First-principles data

r2SCAN-D4//ωB97X-D3(BJ) predicts that the gas-phase ligand exchange Zn(CH3)2 + Zn(C2H5)2 → Zn(C2H5)(CH3) + Zn(C2H5)(CH3) (remark: not checked against measurements) has a H(products) − H(reactants) at 298 K of 0.2 kJ mol⁻¹.
ωB97M-V//ωB97X-D3(BJ) gives the exchange reaction MoO₂I₂(g) + SiH(CH₃)₃(g) → MoH(O)₂I(g) + SiI(CH₃)₃(g) (remark: not checked against measurements) a H(products) − H(reactants) at 298 K of 23.7 kJ mol⁻¹, a ΔG_rxn (100 °C, 1 bar) of 19.8 kJ mol⁻¹, a ΔG_rxn (200 °C, 1 bar) of 18.4 kJ mol⁻¹, a ΔG_rxn (300 °C, 1 bar) of 16.9 kJ mol⁻¹ and a ΔG_rxn (400 °C, 1 bar) of 15.3 kJ mol⁻¹.
r2SCAN+rVV10//PBE0-D3(BJ) gives the gas-phase reaction CH2ICHO → CH2CO + HI (remark: not checked against measurements) a 298 K enthalpy of reaction of 51.6 kJ mol⁻¹.
PBE0-D3(BJ) gives the gas-phase reaction BHF2 → BF + HF (remark: not checked against measurements) a 298 K enthalpy of reaction of 374.5 kJ mol⁻¹ and a reaction entropy change, ΔSr, at 298 K and 1 bar of 129 J/(mol K).